Simulation summary

* InAl3P4 (space group P-43m, cubic), interstitial cobalt, alloy with an ordered atomic arrangement: DFT-r2SCAN distance from the Co atom to its nearest neighbour, P (charge +2) 2.33 Å, distance from the Co atom to its nearest neighbour, P (charge +1) 2.34 Å